[optB88-vdW] Ta3NbV6Si6 [Amm2]: density of states within about 0.4 eV of the Fermi energy = 0.678 states/eV per atom